Computed values

formula; case; functional; remark; result
GeSe2 in the amorphous state; one NH3 molecule, at one cell's lowest site, centred 3.22 Å from the nearest atom of the undisturbed glass, closest contact N to Ge 2.15 Å, at rest; r2SCAN+rVV10; "a learned potential made the glass; bonds of the glass change"; "rigid-host harmonic frequency ω of guest mode 7 (in descending order of frequency) 680 cm-1; rigid-host harmonic frequency ω of guest mode 8 (in descending order of frequency) 670 cm-1; rigid-host harmonic frequency ω of guest mode 9 (in descending order of frequency) 320 cm-1; rigid-host harmonic frequency ω of guest mode 10 (in descending order of frequency) 210 cm-1; rigid-host harmonic frequency ω of guest mode 11 (in descending order of frequency) 170 cm-1; rigid-host harmonic frequency ω of guest mode 12 (in descending order of frequency) 140 cm-1"
GeO2 in the amorphous state; one H2 molecule, at one cell's bottleneck, in a ring of 11 Ge and 11 O atoms, centred 2.15 Å from the nearest atom of the undisturbed glass, closest contact H to O 2.08 Å, at the transition state; r2SCAN+rVV10; a learned potential made the glass; "highest harmonic eigenfrequency of the guest with the glass immobilised 4320 cm-1; 2nd highest harmonic eigenfrequency of the guest with the glass immobilised 870 cm-1; 3rd highest harmonic eigenfrequency of the guest with the glass immobilised 810 cm-1; rigid-host harmonic frequency ω of guest mode 4 (in descending order of frequency) 630 cm-1; rigid-host harmonic frequency ω of guest mode 5 (in descending order of frequency) 450 cm-1"
amorphous TiSi2O6; one CH4 molecule, at one cell's lowest site, centred 3.01 Å from the nearest atom of the undisturbed glass, closest contact H to O 2.42 Å, at rest; r2SCAN+rVV10; a learned potential made the glass; "rigid-host harmonic frequency ω of guest mode 7 (in descending order of frequency) 1320 cm-1; rigid-host harmonic frequency ω of guest mode 8 (in descending order of frequency) 1310 cm-1; rigid-host harmonic frequency ω of guest mode 9 (in descending order of frequency) 1310 cm-1; rigid-host harmonic frequency ω of guest mode 10 (in descending order of frequency) 240 cm-1; rigid-host harmonic frequency ω of guest mode 11 (in descending order of frequency) 180 cm-1; rigid-host harmonic frequency ω of guest mode 12 (in descending order of frequency) 180 cm-1"
SiN:H (Si-rich, amorphous, H content 13 at.%, model Si52N56H16); one N2 molecule, at one cell's bottleneck, in a ring of 8 Si and 6 N atoms, centred 1.22 Å from the nearest atom of the undisturbed glass, closest contact N to H 2.03 Å, at the transition state; r2SCAN+rVV10; "the glass is a bond-switching model; for the intact gas, which may also react with the glass"; "highest harmonic eigenfrequency of the guest with the glass immobilised 2380 cm-1; 2nd highest harmonic eigenfrequency of the guest with the glass immobilised 360 cm-1; 3rd highest harmonic eigenfrequency of the guest with the glass immobilised 280 cm-1; rigid-host harmonic frequency ω of guest mode 4 (in descending order of frequency) 230 cm-1; rigid-host harmonic frequency ω of guest mode 5 (in descending order of frequency) 210 cm-1"
ZrSiO4 in the amorphous state; one H2O molecule, at one cell's bottleneck, in a ring of 4 Zr, 2 Si and 6 O atoms, centred 2.03 Å from the nearest atom of the undisturbed glass, closest contact H to O 1.63 Å, at the transition state; r2SCAN+rVV10; "a learned potential made the glass; for the intact gas, which may also react with the glass; a lower path may be missing"; "rigid-host harmonic frequency ω of guest mode 7 (in descending order of frequency) 380 cm-1; rigid-host harmonic frequency ω of guest mode 8 (in descending order of frequency) 300 cm-1"
As2Se3 in the amorphous state; one CH4 molecule, at one cell's bottleneck, centred 2.14 Å from the nearest atom of the undisturbed glass, closest contact H to As 2.55 Å, at the transition state; r2SCAN+rVV10; "a learned potential made the glass; one of the path's saddles is unconfirmed, so the barrier may be too low; a lower path may be missing"; "rigid-host harmonic frequency ω of guest mode 13 (in descending order of frequency) 210 cm-1; rigid-host harmonic frequency ω of guest mode 14 (in descending order of frequency) 180 cm-1"
La2Si2O7 in the amorphous state; one Ne atom, at one cell's bottleneck, in a ring of 3 La, 2 Si and 5 O atoms, centred 1.39 Å from the nearest atom of the undisturbed glass, closest contact Ne to O 2.40 Å, at the transition state; r2SCAN+rVV10; "a learned potential made the glass; bonds of the glass change; the energy may include a settling of the glass; the top is approximate, as no saddle converged"; "highest harmonic eigenfrequency of the guest with the glass immobilised 320 cm-1; 2nd highest harmonic eigenfrequency of the guest with the glass immobilised 170 cm-1"
CaMgSi2O6 in the amorphous state; one H2 molecule, at one cell's bottleneck, in a ring of 1 Ca, 2 Mg, 2 Si and 5 O atoms, centred 1.73 Å from the nearest atom of the undisturbed glass, closest contact H to O 1.81 Å, at the transition state; r2SCAN+rVV10; a learned potential made the glass; "highest harmonic eigenfrequency of the guest with the glass immobilised 4320 cm-1; 2nd highest harmonic eigenfrequency of the guest with the glass immobilised 1170 cm-1; 3rd highest harmonic eigenfrequency of the guest with the glass immobilised 1090 cm-1; rigid-host harmonic frequency ω of guest mode 4 (in descending order of frequency) 760 cm-1; rigid-host harmonic frequency ω of guest mode 5 (in descending order of frequency) 520 cm-1"